Pb₃Bi₂Po₂S₄ (R-3m) / r2SCAN+rVV10 / net magnetic moment μ 0.0 μB per atom
BaSeF (Cmce) / r²SCAN / volume per atom 26 Å3/atom
ErMgNi (P-62m) / r²SCAN / D_calc 7.16 g/cm3 / energy above the convex hull of competing phases 49 meV/atom / electronic DOS g(E_F) 0.81 per eV per atom
Zn₂Zr₃O₈ (P4₃32) / HSE06 / volume per atom 13 Å3/atom
Mo₂RuB₂ (Pnnm) / r²SCAN / D_calc 9.48 g/cm3 / energy above the convex hull of competing phases 15 meV/atom / atomisation energy per atom 6.38 eV per atom / electronic DOS g(E_F) 0.64 per eV per atom
magnesium orthovanadate (Mg₃V₂O₈) (Cmce) / r2SCAN+rVV10 / theoretical bandgap energy 3.7 eV [measured: optical gap 3.85 eV (fundamental absorption boundary, optical absorption)]
Bi₂GeO₅ (Cmc2₁) / r2SCAN+D4 / shear modulus 46 GPa / E 115 GPa
La₃BiO₆ (R-3) / r²SCAN / self-trapped electron level depth 2.67 eV / self-trapping energy of the electron polaron 1.13 eV / self-trapping energy of a metal- or metalloid-centered electron polaron 1.13 eV
β-Zn2V2O7 (C2/m), (110) surface / r2SCAN+rVV10 / surface formation energy 0.7 J/m2
RhBiSb (P21/c), (010) surface / r²SCAN / work function 4.5 eV
Y3MgZn4 (R-3m) / r²SCAN / volume per atom 21 Å3/atom
MgO (Fm-3m), Cu on Mg's site / r2SCAN, against HSE06's band edges / donor ionization energy ΔE_D from the conduction band edge 4.63 eV / E_A − E_V 3.87 eV / depth of the defect's deepest level from the nearer band edge 2.67 eV
InTe3 (Cmcm) / r2SCAN+rVV10 / net magnetic moment μ 0.0 μB per atom
Al10Ge2O19 (Pm) / r²SCAN / net magnetic moment μ 0.0 μB per atom
AlGe (F-43m) / r²SCAN / volume per atom 24 Å3/atom
La₃Cu₃Bi₄ (I-43d), Niᵢ defect / the study of a defect (r2SCAN+rVV10, against HSE06's band edges) / defect formation enthalpy at mid-gap E_F under the growth conditions most favourable to the defect 1.08 eV / midgap interstitial formation energy E_form relative to the elemental phase 1.08 eV
(151)-oriented TaNi₅ surface (Cmmm), NM calculation / r2SCAN+rVV10 / work function 4.8 eV
Hf2TaC3 (Pnma) / revTPSS / D_calc 13.40 g/cm3 / electronic DOS g(E_F) 0.23 per eV per atom
NiGaF₆ (R-3) / r²SCAN / maximum magnetic moment on an individual atom 2.20 μB / magnetization 0.00 T / ferromagnetic stabilization energy relative to the lowest competing magnetic order -6 meV per magnetic atom
(201)-oriented Fe₁₃Ge₂ surface (C2/m) / r²SCAN / surface formation energy 2.4 J/m2
(210)-oriented Fe₁₃Co₃ surface (Pm-3m) / r²SCAN / surface formation energy 2.7 J/m2
monoclinic tungstia (P2₁/c), Ta_W defect / the study of a defect in HSE06 (with r2SCAN's lattice and size correction) / donor level below the CBM (HSE06) 1.81 eV / E_A − E_VBM of the defect (HSE06) 1.09 eV / HSE06 energy separation between the deepest defect level and the nearest band edge 1.09 eV
(102)-oriented Cu₃InTe₄ surface (I-42m) / r²SCAN (remark: on (102), nearest to Te) / r2SCAN activation energy for H₂ dissociation from the gas phase 0.829 eV
(1-11)-oriented Ag₃BiTe₄ surface (P-1) / r2SCAN+rVV10 / work function 5.0 eV